Relaxed structures from a DFT study of these cases:
- a 2-atom Ru cluster on fluorinated α-Al2O3(0001), with 15.3 bridging F per nm²
- a single Ru adatom on fluorinated α-Al2O3(0001), with 15.3 bridging F per nm²
- a 3-atom Ru cluster on fluorinated α-Al2O3(0001), with 15.3 bridging F per nm²
- a 4-atom Ru cluster on fluorinated α-Al2O3(0001), with 15.3 bridging F per nm²
- a 5-atom Ru cluster on fluorinated α-Al2O3(0001), with 15.3 bridging F per nm²
- a 6-atom Ru cluster on fluorinated α-Al2O3(0001), with 15.3 bridging F per nm²

They can include metastable forms and reference structures, such as a clean host or a free molecule. Learned potentials proposed many of the starting structures, and made any amorphous part.

A slab (Al42F42O42Ru2, net moment 4 μB), relaxed in r2SCAN+rVV10 with the first 28 atoms held:
128
Lattice="12.5758 0 0 -6.2879 10.891 0 0 0 24.8" pbc="T T F"
F 10.911 0.64 2
F 1.388 1.123 2
F 3.873 1.349 2
F 6.419 2.195 2
F 9.472 2.679 2
F -0.618 2.905 2
F 1.928 3.751 2
F 4.981 4.235 2
F 7.466 4.461 2
F -2.564 5.307 2
F 0.489 5.791 2
F 2.975 6.017 2
F 5.521 6.863 2
F -4.002 7.347 2
F -1.516 7.573 2
F 1.03 8.419 2
F 4.082 8.903 2
F 6.568 9.129 2
F -3.462 9.975 2
F -0.409 10.458 2
F 2.077 10.684 2
Al 5.39 1.037 2.824
Al 0.899 2.593 2.824
Al 8.984 4.149 2.824
Al 4.492 5.705 2.824
Al 0.001 7.261 2.824
Al -4.49 8.817 2.824
Al 3.594 10.373 2.824
Al 2.695 0.519 3.152
Al 10.78 2.075 3.153
Al 6.289 3.63 3.151
Al 1.797 5.186 3.152
Al -2.693 6.742 3.152
Al 5.39 8.299 3.152
Al 0.899 9.854 3.152
O 4.28 0.076 4.066
O 6.778 0.556 4.065
O 9.605 0.924 4.066
O -0.211 1.632 4.066
O 2.287 2.112 4.066
O 5.113 2.48 4.065
O 7.872 3.189 4.067
O 10.371 3.668 4.066
O 0.622 4.035 4.066
O 3.382 4.744 4.066
O 5.88 5.223 4.066
O 8.706 5.591 4.066
O -1.11 6.3 4.065
O 1.389 6.78 4.066
O 4.216 7.147 4.066
O 6.975 7.856 4.065
O -3.103 8.335 4.065
O -0.276 8.703 4.065
O 2.484 9.412 4.066
O 4.982 9.891 4.066
O -4.768 10.259 4.066
Al 0.001 0.001 4.882
Al 8.086 1.555 4.881
Al 3.594 3.112 4.879
Al -0.897 4.668 4.882
Al 7.186 6.225 4.877
Al 2.695 7.78 4.883
Al -1.795 9.335 4.882
Al 5.39 1.034 5.424
Al 0.899 2.593 5.427
Al 8.984 4.149 5.426
Al 4.491 5.706 5.424
Al 0.001 7.261 5.425
Al -4.489 8.818 5.425
Al 3.594 10.373 5.427
O 8.362 0.114 6.242
O 11.189 0.482 6.242
O 1.113 0.961 6.242
O 3.871 1.668 6.242
O 6.697 2.036 6.239
O 9.196 2.517 6.242
O -0.622 3.224 6.241
O 2.207 3.595 6.242
O 4.707 4.074 6.241
O 7.461 4.781 6.247
O -2.286 5.15 6.242
O 0.213 5.628 6.24
O 2.973 6.336 6.241
O 5.8 6.705 6.242
O 8.301 7.185 6.239
O -1.519 7.892 6.241
O 1.308 8.262 6.241
O 3.807 8.74 6.243
O 6.566 9.448 6.24
O -3.183 9.817 6.241
O -0.684 10.296 6.241
Al 6.289 3.623 7.149
Al 2.695 0.516 7.165
Al 10.78 2.075 7.165
Al 1.794 5.189 7.16
Al -2.69 6.742 7.164
Al 5.392 8.302 7.159
Al 0.899 9.854 7.165
Al 0.001 0.001 7.48
Al 8.086 1.556 7.479
Al 3.591 3.105 7.474
Al -0.896 4.666 7.479
Al 7.195 6.232 7.469
Al 2.693 7.78 7.482
Al -1.795 9.335 7.479
F 7.054 0.403 8.309
F 9.6 1.244 8.311
F -0.485 1.47 8.31
F 2.563 1.955 8.309
F 5.111 2.805 8.31
F 7.595 3.03 8.305
F -1.927 3.513 8.31
F 0.622 4.351 8.306
F 3.118 4.583 8.306
F 6.152 5.078 8.32
F 8.701 5.909 8.31
F -1.382 6.136 8.31
F 1.662 6.623 8.306
F 4.215 7.459 8.306
F 6.701 7.691 8.309
F -2.825 8.179 8.309
F -0.28 9.021 8.31
F 2.211 9.251 8.309
F 5.259 9.734 8.307
F -4.772 10.574 8.309
F -2.281 10.805 8.309
Ru 4.772 5.489 10.604
Ru 3.717 5.8 12.388

A slab (Al42F42O42Ru2, net moment 4 μB), relaxed in r2SCAN+rVV10 with the first 28 atoms held:
128
Lattice="12.5758 0 0 -6.2879 10.891 0 0 0 24.8" pbc="T T F"
F 10.911 0.64 2
F 1.388 1.123 2
F 3.873 1.349 2
F 6.419 2.195 2
F 9.472 2.679 2
F -0.618 2.905 2
F 1.928 3.751 2
F 4.981 4.235 2
F 7.466 4.461 2
F -2.564 5.307 2
F 0.489 5.791 2
F 2.975 6.017 2
F 5.521 6.863 2
F -4.002 7.347 2
F -1.516 7.573 2
F 1.03 8.419 2
F 4.082 8.903 2
F 6.568 9.129 2
F -3.462 9.975 2
F -0.409 10.458 2
F 2.077 10.684 2
Al 5.39 1.037 2.824
Al 0.899 2.593 2.824
Al 8.984 4.149 2.824
Al 4.492 5.705 2.824
Al 0.001 7.261 2.824
Al -4.49 8.817 2.824
Al 3.594 10.373 2.824
Al 2.695 0.519 3.152
Al 10.78 2.075 3.152
Al 6.289 3.631 3.151
Al 1.797 5.186 3.151
Al -2.694 6.742 3.151
Al 5.391 8.298 3.151
Al 0.9 9.854 3.151
O 4.28 0.076 4.066
O 6.777 0.555 4.067
O 9.605 0.924 4.065
O -0.211 1.633 4.066
O 2.287 2.112 4.066
O 5.114 2.479 4.066
O 7.873 3.188 4.065
O 10.371 3.668 4.066
O 0.622 4.036 4.066
O 3.381 4.745 4.066
O 5.879 5.223 4.066
O 8.707 5.591 4.066
O -1.11 6.3 4.066
O 1.388 6.779 4.066
O 4.215 7.148 4.066
O 6.975 7.856 4.066
O -3.103 8.335 4.065
O -0.276 8.703 4.066
O 2.483 9.412 4.066
O 4.981 9.891 4.066
O -4.768 10.259 4.065
Al 0.001 0.001 4.882
Al 8.085 1.557 4.881
Al 3.594 3.112 4.881
Al -0.898 4.667 4.882
Al 7.186 6.223 4.881
Al 2.696 7.779 4.879
Al -1.797 9.334 4.876
Al 5.39 1.038 5.426
Al 0.899 2.593 5.425
Al 8.983 4.149 5.426
Al 4.493 5.705 5.426
Al 0 7.259 5.424
Al -4.493 8.817 5.424
Al 3.597 10.373 5.424
O 8.363 0.114 6.238
O 11.189 0.483 6.241
O 1.113 0.961 6.24
O 3.87 1.668 6.241
O 6.697 2.037 6.242
O 9.196 2.517 6.241
O -0.622 3.225 6.241
O 2.207 3.594 6.239
O 4.706 4.073 6.241
O 7.463 4.781 6.241
O -2.285 5.151 6.242
O 0.214 5.628 6.241
O 2.97 6.337 6.241
O 5.799 6.707 6.241
O 8.298 7.185 6.24
O -1.52 7.893 6.241
O 1.306 8.263 6.24
O 3.807 8.741 6.241
O 6.564 9.449 6.241
O -3.185 9.82 6.238
O -0.683 10.293 6.245
Al 0.905 9.858 7.149
Al 2.694 0.522 7.165
Al 10.779 2.075 7.165
Al 6.288 3.631 7.165
Al 1.797 5.183 7.162
Al -2.698 6.742 7.159
Al 5.392 8.299 7.165
Al 0 0.001 7.478
Al 8.085 1.556 7.478
Al 3.594 3.114 7.478
Al -0.897 4.665 7.479
Al 7.186 6.223 7.478
Al 2.701 7.78 7.474
Al -1.807 9.338 7.467
F 7.053 0.394 8.304
F 9.599 1.24 8.309
F -0.487 1.469 8.31
F 2.565 1.958 8.31
F 5.109 2.799 8.31
F 7.598 3.023 8.311
F -1.93 3.513 8.309
F 0.619 4.354 8.308
F 3.11 4.586 8.306
F 6.157 5.068 8.309
F 8.704 5.91 8.307
F -1.38 6.143 8.308
F 1.661 6.63 8.308
F 4.212 7.466 8.309
F 6.703 7.694 8.309
F -2.823 8.181 8.309
F -0.286 9.011 8.316
F 2.202 9.246 8.31
F 5.259 9.736 8.309
F -4.771 10.577 8.308
F -2.28 10.803 8.309
Ru 0.019 7.712 10.648
Ru 0.191 6.892 12.568

A slab (Al42F42O42Ru2, net moment 4 μB), relaxed in PBEsol with the first 28 atoms held:
128
Lattice="12.5758 0 0 -6.2879 10.891 0 0 0 24.8" pbc="T T F"
F 10.911 0.64 2
F 1.388 1.123 2
F 3.873 1.349 2
F 6.419 2.195 2
F 9.472 2.679 2
F -0.618 2.905 2
F 1.928 3.751 2
F 4.981 4.235 2
F 7.466 4.461 2
F -2.564 5.307 2
F 0.489 5.791 2
F 2.975 6.017 2
F 5.521 6.863 2
F -4.002 7.347 2
F -1.516 7.573 2
F 1.03 8.419 2
F 4.082 8.903 2
F 6.568 9.129 2
F -3.462 9.975 2
F -0.409 10.458 2
F 2.077 10.684 2
Al 5.39 1.037 2.824
Al 0.899 2.593 2.824
Al 8.984 4.149 2.824
Al 4.492 5.705 2.824
Al 0.001 7.261 2.824
Al -4.49 8.817 2.824
Al 3.594 10.373 2.824
Al 2.695 0.518 3.168
Al 10.78 2.075 3.168
Al 6.289 3.63 3.167
Al 1.797 5.186 3.167
Al -2.694 6.742 3.168
Al 5.391 8.299 3.168
Al 0.899 9.854 3.167
O 4.281 0.077 4.079
O 6.777 0.556 4.08
O 9.605 0.923 4.08
O -0.211 1.633 4.08
O 2.286 2.112 4.08
O 5.114 2.479 4.08
O 7.873 3.189 4.08
O 10.37 3.668 4.079
O 0.623 4.035 4.079
O 3.382 4.745 4.08
O 5.878 5.223 4.08
O 8.707 5.591 4.08
O -1.109 6.301 4.079
O 1.387 6.779 4.079
O 4.216 7.146 4.079
O 6.975 7.857 4.08
O -3.104 8.335 4.079
O -0.275 8.702 4.08
O 2.484 9.413 4.079
O 4.98 9.892 4.08
O -4.767 10.258 4.08
Al 0.001 0 4.908
Al 8.086 1.556 4.904
Al 3.594 3.111 4.903
Al -0.897 4.667 4.903
Al 7.187 6.224 4.903
Al 2.696 7.78 4.902
Al -1.796 9.335 4.904
Al 5.391 1.037 5.439
Al 0.899 2.593 5.439
Al 8.983 4.15 5.439
Al 4.492 5.704 5.438
Al 0.001 7.261 5.439
Al -4.491 8.817 5.439
Al 3.595 10.373 5.439
O 8.361 0.113 6.265
O 11.19 0.483 6.266
O 1.113 0.96 6.265
O 3.869 1.669 6.264
O 6.698 2.039 6.265
O 9.197 2.516 6.264
O -0.623 3.227 6.263
O 2.207 3.595 6.265
O 4.706 4.071 6.265
O 7.462 4.781 6.265
O -2.285 5.152 6.264
O 0.215 5.628 6.265
O 2.97 6.336 6.265
O 5.8 6.706 6.264
O 8.299 7.184 6.265
O -1.52 7.893 6.265
O 1.308 8.262 6.265
O 3.807 8.737 6.263
O 6.564 9.449 6.267
O -3.181 9.818 6.263
O -0.683 10.295 6.264
Al 2.696 0.518 7.189
Al 10.78 2.076 7.19
Al 6.289 3.63 7.191
Al 1.797 5.186 7.19
Al -2.694 6.743 7.191
Al 5.39 8.297 7.187
Al 0.899 9.854 7.191
Al 0.001 0.001 7.517
Al 8.086 1.556 7.507
Al 3.594 3.112 7.505
Al -0.899 4.668 7.505
Al 7.187 6.224 7.507
Al 2.695 7.778 7.504
Al -1.795 9.336 7.506
F -0.48 1.481 8.345
F -1.931 3.515 8.349
F 5.249 9.733 8.348
F -4.765 10.572 8.347
F -2.278 10.808 8.349
F 7.055 0.4 8.351
F 9.603 1.242 8.35
F 2.564 1.956 8.353
F 5.11 2.797 8.351
F 7.6 3.027 8.351
F 0.618 4.353 8.351
F 3.108 4.582 8.352
F 6.156 5.068 8.351
F 8.703 5.909 8.351
F -1.383 6.139 8.351
F 1.665 6.623 8.351
F 4.21 7.463 8.351
F 6.699 7.693 8.351
F -2.827 8.18 8.35
F -0.278 9.02 8.351
F 2.211 9.248 8.352
Ru 5.434 10.076 11.884
Ru 0.477 0.752 11.973

A slab (Al42F42O42Ru2, net moment 4 μB), relaxed in rev-vdW-DF2 with the first 28 atoms held:
128
Lattice="12.5758 0 0 -6.2879 10.891 0 0 0 24.8" pbc="T T F"
F 10.911 0.64 2
F 1.388 1.123 2
F 3.873 1.349 2
F 6.419 2.195 2
F 9.472 2.679 2
F -0.618 2.905 2
F 1.928 3.751 2
F 4.981 4.235 2
F 7.466 4.461 2
F -2.564 5.307 2
F 0.489 5.791 2
F 2.975 6.017 2
F 5.521 6.863 2
F -4.002 7.347 2
F -1.516 7.573 2
F 1.03 8.419 2
F 4.082 8.903 2
F 6.568 9.129 2
F -3.462 9.975 2
F -0.409 10.458 2
F 2.077 10.684 2
Al 5.39 1.037 2.824
Al 0.899 2.593 2.824
Al 8.984 4.149 2.824
Al 4.492 5.705 2.824
Al 0.001 7.261 2.824
Al -4.49 8.817 2.824
Al 3.594 10.373 2.824
Al 2.695 0.519 3.176
Al 10.78 2.075 3.176
Al 6.289 3.63 3.176
Al 1.797 5.186 3.176
Al -2.694 6.742 3.176
Al 5.391 8.299 3.176
Al 0.899 9.854 3.176
O 4.28 0.076 4.089
O 6.779 0.556 4.09
O 9.605 0.924 4.09
O -0.212 1.632 4.09
O 2.287 2.112 4.089
O 5.114 2.48 4.09
O 7.872 3.188 4.09
O 10.371 3.668 4.089
O 0.622 4.036 4.089
O 3.381 4.743 4.09
O 5.88 5.223 4.089
O 8.706 5.592 4.089
O -1.11 6.3 4.09
O 1.389 6.779 4.089
O 4.215 7.147 4.089
O 6.974 7.855 4.089
O -3.102 8.335 4.089
O -0.277 8.704 4.09
O 2.483 9.412 4.089
O 4.982 9.891 4.09
O -4.768 10.259 4.09
Al 0.001 0 4.921
Al 8.086 1.557 4.919
Al 3.594 3.111 4.918
Al -0.898 4.668 4.918
Al 7.187 6.224 4.918
Al 2.696 7.78 4.916
Al -1.796 9.335 4.919
Al 5.392 1.037 5.456
Al 0.898 2.593 5.456
Al 8.983 4.15 5.456
Al 4.492 5.703 5.455
Al 0.001 7.261 5.457
Al -4.491 8.817 5.456
Al 3.595 10.373 5.457
O 8.36 0.111 6.286
O 11.189 0.486 6.285
O 1.115 0.96 6.284
O 3.87 1.668 6.287
O 6.698 2.04 6.288
O 9.198 2.518 6.286
O -0.625 3.227 6.283
O 2.206 3.596 6.286
O 4.707 4.071 6.287
O 7.462 4.78 6.288
O -2.286 5.152 6.287
O 0.216 5.629 6.287
O 2.971 6.334 6.287
O 5.798 6.707 6.285
O 8.299 7.185 6.287
O -1.52 7.892 6.287
O 1.308 8.264 6.286
O 3.808 8.736 6.283
O 6.563 9.447 6.287
O -3.182 9.818 6.285
O -0.681 10.296 6.287
Al 2.697 0.518 7.212
Al 10.78 2.077 7.213
Al 6.289 3.63 7.216
Al 1.796 5.186 7.215
Al -2.694 6.743 7.216
Al 5.39 8.296 7.208
Al 0.9 9.854 7.216
Al 0.001 0.002 7.543
Al 8.087 1.556 7.538
Al 3.594 3.112 7.535
Al -0.898 4.669 7.536
Al 7.187 6.224 7.537
Al 2.695 7.778 7.533
Al -1.795 9.336 7.537
F 7.042 0.405 8.38
F 9.607 1.23 8.38
F -0.467 1.493 8.368
F 2.552 1.959 8.382
F 5.111 2.783 8.38
F 7.611 3.035 8.379
F -1.947 3.521 8.376
F 0.62 4.339 8.381
F 3.118 4.59 8.381
F 6.144 5.073 8.38
F 8.705 5.896 8.38
F -1.373 6.147 8.38
F 1.655 6.627 8.382
F 4.213 7.447 8.378
F 6.709 7.705 8.378
F -2.841 8.186 8.378
F -0.276 9.008 8.381
F 2.223 9.257 8.381
F 5.232 9.738 8.371
F -4.762 10.556 8.371
F -2.269 10.816 8.378
Ru 5.291 10.11 11.691
Ru 0.349 0.798 11.779

A slab (Al42F42O42Ru2, net moment 4 μB), relaxed in PBEsol with the first 28 atoms held:
128
Lattice="12.5758 0 0 -6.2879 10.891 0 0 0 24.8" pbc="T T F"
F 10.911 0.64 2
F 1.388 1.123 2
F 3.873 1.349 2
F 6.419 2.195 2
F 9.472 2.679 2
F -0.618 2.905 2
F 1.928 3.751 2
F 4.981 4.235 2
F 7.466 4.461 2
F -2.564 5.307 2
F 0.489 5.791 2
F 2.975 6.017 2
F 5.521 6.863 2
F -4.002 7.347 2
F -1.516 7.573 2
F 1.03 8.419 2
F 4.082 8.903 2
F 6.568 9.129 2
F -3.462 9.975 2
F -0.409 10.458 2
F 2.077 10.684 2
Al 5.39 1.037 2.824
Al 0.899 2.593 2.824
Al 8.984 4.149 2.824
Al 4.492 5.705 2.824
Al 0.001 7.261 2.824
Al -4.49 8.817 2.824
Al 3.594 10.373 2.824
Al 2.695 0.519 3.168
Al 10.78 2.075 3.168
Al 6.289 3.63 3.167
Al 1.797 5.186 3.168
Al -2.694 6.742 3.168
Al 5.39 8.299 3.167
Al 0.899 9.854 3.168
O 4.28 0.077 4.079
O 6.777 0.556 4.079
O 9.606 0.923 4.079
O -0.211 1.633 4.079
O 2.286 2.112 4.079
O 5.114 2.479 4.08
O 7.873 3.189 4.08
O 10.37 3.668 4.079
O 0.623 4.035 4.079
O 3.383 4.745 4.08
O 5.879 5.223 4.08
O 8.706 5.59 4.08
O -1.109 6.301 4.079
O 1.388 6.78 4.079
O 4.216 7.146 4.08
O 6.975 7.857 4.079
O -3.104 8.336 4.079
O -0.275 8.702 4.079
O 2.484 9.413 4.08
O 4.981 9.891 4.079
O -4.767 10.258 4.079
Al 0.001 0.001 4.905
Al 8.086 1.555 4.904
Al 3.593 3.111 4.904
Al -0.897 4.668 4.904
Al 7.186 6.225 4.901
Al 2.696 7.78 4.905
Al -1.795 9.335 4.905
Al 5.39 1.036 5.438
Al 0.899 2.594 5.44
Al 8.984 4.149 5.44
Al 4.491 5.706 5.439
Al 0.002 7.261 5.439
Al -4.49 8.818 5.439
Al 3.594 10.372 5.44
O 8.36 0.114 6.264
O 11.19 0.484 6.264
O 1.113 0.96 6.264
O 3.87 1.67 6.265
O 6.698 2.038 6.263
O 9.197 2.516 6.264
O -0.623 3.225 6.263
O 2.208 3.596 6.264
O 4.708 4.073 6.267
O 7.46 4.781 6.269
O -2.285 5.151 6.264
O 0.214 5.627 6.263
O 2.971 6.337 6.265
O 5.801 6.705 6.267
O 8.301 7.183 6.262
O -1.52 7.893 6.264
O 1.309 8.263 6.264
O 3.808 8.739 6.265
O 6.564 9.448 6.264
O -3.182 9.819 6.264
O -0.683 10.294 6.264
Al 2.696 0.518 7.192
Al 10.781 2.075 7.191
Al 6.29 3.625 7.182
Al 1.795 5.188 7.191
Al -2.691 6.743 7.191
Al 5.391 8.3 7.191
Al 0.9 9.854 7.192
Al 0.001 0.001 7.509
Al 8.087 1.555 7.507
Al 3.592 3.11 7.507
Al -0.897 4.667 7.508
Al 7.193 6.229 7.502
Al 2.695 7.779 7.51
Al -1.795 9.336 7.508
F 7.052 0.402 8.349
F -0.484 1.473 8.349
F 2.562 1.955 8.349
F 7.598 3.029 8.347
F -1.931 3.512 8.349
F 0.62 4.35 8.347
F 3.113 4.586 8.348
F 8.705 5.908 8.349
F -1.381 6.139 8.349
F 1.661 6.624 8.348
F -2.827 8.18 8.349
F -0.278 9.02 8.35
F 2.212 9.254 8.348
F 5.257 9.736 8.349
F -4.77 10.574 8.35
F -2.28 10.807 8.349
F 9.602 1.241 8.35
F 5.113 2.801 8.351
F 6.159 5.072 8.366
F 4.216 7.462 8.35
F 6.705 7.696 8.35
Ru 4.94 5.291 10.951
Ru 3.915 5.557 12.718

A slab (Al42F42O42Ru2, net moment 4 μB), relaxed in rev-vdW-DF2 with the first 28 atoms held:
128
Lattice="12.5758 0 0 -6.2879 10.891 0 0 0 24.8" pbc="T T F"
F 10.911 0.64 2
F 1.388 1.123 2
F 3.873 1.349 2
F 6.419 2.195 2
F 9.472 2.679 2
F -0.618 2.905 2
F 1.928 3.751 2
F 4.981 4.235 2
F 7.466 4.461 2
F -2.564 5.307 2
F 0.489 5.791 2
F 2.975 6.017 2
F 5.521 6.863 2
F -4.002 7.347 2
F -1.516 7.573 2
F 1.03 8.419 2
F 4.082 8.903 2
F 6.568 9.129 2
F -3.462 9.975 2
F -0.409 10.458 2
F 2.077 10.684 2
Al 5.39 1.037 2.824
Al 0.899 2.593 2.824
Al 8.984 4.149 2.824
Al 4.492 5.705 2.824
Al 0.001 7.261 2.824
Al -4.49 8.817 2.824
Al 3.594 10.373 2.824
Al 2.695 0.519 3.176
Al 10.78 2.075 3.177
Al 6.289 3.63 3.176
Al 1.797 5.186 3.176
Al -2.693 6.742 3.176
Al 5.39 8.299 3.176
Al 0.899 9.854 3.177
O 4.279 0.076 4.09
O 6.778 0.556 4.09
O 9.606 0.925 4.09
O -0.212 1.632 4.09
O 2.287 2.111 4.09
O 5.114 2.48 4.09
O 7.872 3.189 4.092
O 10.371 3.667 4.09
O 0.622 4.036 4.09
O 3.381 4.744 4.09
O 5.88 5.223 4.091
O 8.707 5.592 4.091
O -1.11 6.3 4.09
O 1.389 6.779 4.09
O 4.216 7.148 4.09
O 6.974 7.856 4.09
O -3.103 8.335 4.09
O -0.275 8.704 4.09
O 2.483 9.412 4.09
O 4.982 9.891 4.09
O -4.767 10.259 4.09
Al 0.001 0 4.919
Al 8.086 1.556 4.918
Al 3.593 3.112 4.917
Al -0.897 4.668 4.919
Al 7.187 6.224 4.915
Al 2.696 7.78 4.919
Al -1.795 9.335 4.919
Al 5.39 1.036 5.457
Al 0.899 2.593 5.458
Al 8.984 4.149 5.458
Al 4.491 5.706 5.457
Al 0.001 7.261 5.457
Al -4.49 8.818 5.457
Al 3.594 10.373 5.458
O 8.36 0.113 6.286
O 11.189 0.485 6.286
O 1.114 0.959 6.286
O 3.869 1.667 6.286
O 6.697 2.039 6.285
O 9.198 2.516 6.287
O -0.624 3.223 6.286
O 2.207 3.597 6.284
O 4.709 4.072 6.287
O 7.46 4.78 6.289
O -2.285 5.152 6.287
O 0.216 5.627 6.285
O 2.969 6.335 6.285
O 5.8 6.707 6.286
O 8.303 7.183 6.285
O -1.521 7.891 6.286
O 1.308 8.264 6.286
O 3.809 8.739 6.286
O 6.564 9.447 6.285
O -3.183 9.82 6.286
O -0.682 10.295 6.286
Al 2.695 0.518 7.217
Al 10.78 2.075 7.216
Al 6.29 3.627 7.209
Al 1.796 5.187 7.214
Al -2.691 6.742 7.217
Al 5.391 8.3 7.213
Al 0.9 9.854 7.217
Al 0 0 7.539
Al 8.086 1.556 7.538
Al 3.593 3.108 7.534
Al -0.896 4.667 7.539
Al 7.192 6.228 7.531
Al 2.693 7.78 7.539
Al -1.795 9.336 7.538
F 7.04 0.406 8.379
F 9.604 1.229 8.38
F -0.474 1.48 8.379
F 2.55 1.96 8.379
F 5.112 2.789 8.381
F 7.607 3.036 8.379
F -1.942 3.517 8.379
F 0.623 4.337 8.378
F 3.123 4.593 8.374
F 6.148 5.076 8.39
F 8.706 5.897 8.38
F -1.371 6.146 8.38
F 1.648 6.628 8.376
F 4.217 7.447 8.375
F 6.712 7.702 8.379
F -2.839 8.184 8.379
F -0.277 9.007 8.38
F 2.222 9.261 8.379
F 5.245 9.739 8.379
F -4.769 10.561 8.379
F -2.27 10.815 8.379
Ru 4.729 5.534 11.065
Ru 3.479 5.989 12.658

A slab (Al42F42O42Ru3, net moment 8 μB), relaxed in r2SCAN+rVV10 with the first 28 atoms held:
129
Lattice="12.5758 0 0 -6.2879 10.891 0 0 0 24.8" pbc="T T F"
F 10.911 0.64 2
F 1.388 1.123 2
F 3.873 1.349 2
F 6.419 2.195 2
F 9.472 2.679 2
F -0.618 2.905 2
F 1.928 3.751 2
F 4.981 4.235 2
F 7.466 4.461 2
F -2.564 5.307 2
F 0.489 5.791 2
F 2.975 6.017 2
F 5.521 6.863 2
F -4.002 7.347 2
F -1.516 7.573 2
F 1.03 8.419 2
F 4.082 8.903 2
F 6.568 9.129 2
F -3.462 9.975 2
F -0.409 10.458 2
F 2.077 10.684 2
Al 5.39 1.037 2.824
Al 0.899 2.593 2.824
Al 8.984 4.149 2.824
Al 4.492 5.705 2.824
Al 0.001 7.261 2.824
Al -4.49 8.817 2.824
Al 3.594 10.373 2.824
Al 6.289 3.63 3.149
Al 1.797 5.187 3.15
Al -2.693 6.742 3.15
Al 5.39 8.299 3.149
Al 0.899 9.854 3.15
Al 2.695 0.519 3.15
Al 10.78 2.074 3.15
O 4.28 0.076 4.065
O 6.778 0.556 4.064
O 9.605 0.924 4.065
O -0.211 1.632 4.065
O 2.287 2.111 4.065
O 5.113 2.479 4.065
O 7.873 3.189 4.067
O 10.371 3.668 4.065
O 0.622 4.035 4.065
O 3.382 4.744 4.064
O 5.88 5.223 4.065
O 8.706 5.591 4.066
O -1.11 6.3 4.064
O 1.388 6.78 4.065
O 4.216 7.147 4.065
O 6.975 7.856 4.064
O -3.103 8.335 4.065
O -0.276 8.703 4.065
O 2.484 9.412 4.065
O 4.982 9.892 4.065
O -4.767 10.259 4.065
Al 0.002 0.001 4.881
Al 8.086 1.554 4.88
Al 3.593 3.112 4.878
Al -0.898 4.668 4.88
Al 7.186 6.225 4.875
Al 2.696 7.781 4.881
Al -1.795 9.335 4.881
Al 5.39 1.035 5.423
Al 0.899 2.592 5.425
Al 8.984 4.149 5.425
Al 4.492 5.707 5.423
Al 0.002 7.262 5.424
Al -4.489 8.818 5.424
Al 3.595 10.373 5.425
O 8.363 0.115 6.24
O 11.189 0.482 6.241
O 1.112 0.961 6.24
O 3.872 1.67 6.242
O 6.697 2.036 6.238
O 9.196 2.518 6.242
O -0.621 3.225 6.24
O 2.207 3.593 6.238
O 4.708 4.074 6.24
O 7.461 4.781 6.247
O -2.285 5.15 6.241
O 0.213 5.629 6.239
O 2.972 6.338 6.238
O 5.802 6.704 6.24
O 8.301 7.185 6.239
O -1.518 7.893 6.24
O 1.309 8.261 6.241
O 3.807 8.741 6.24
O 6.567 9.448 6.239
O -3.182 9.817 6.24
O -0.684 10.295 6.24
Al 6.289 3.622 7.148
Al 2.695 0.517 7.164
Al 10.781 2.075 7.164
Al 1.796 5.188 7.156
Al -2.689 6.742 7.163
Al 5.392 8.302 7.158
Al 0.901 9.854 7.163
Al 0.001 0.001 7.478
Al 8.086 1.557 7.477
Al 3.591 3.107 7.474
Al -0.895 4.666 7.476
Al 7.197 6.233 7.467
Al 2.696 7.78 7.48
Al -1.794 9.336 7.477
F 7.055 0.403 8.307
F 9.601 1.244 8.31
F -0.484 1.471 8.308
F 2.562 1.956 8.307
F 5.112 2.808 8.308
F 7.594 3.031 8.303
F -1.926 3.513 8.308
F 0.622 4.353 8.306
F 3.116 4.588 8.294
F 6.153 5.08 8.322
F 8.703 5.909 8.307
F -1.38 6.136 8.309
F 1.661 6.624 8.306
F 4.219 7.456 8.297
F 6.704 7.694 8.306
F -2.824 8.179 8.307
F -0.279 9.021 8.308
F 2.212 9.251 8.308
F 5.258 9.735 8.305
F -4.771 10.575 8.307
F -2.28 10.805 8.307
Ru 4.924 5.429 10.615
Ru 2.891 5.897 11.741
Ru 4.891 5.615 12.96
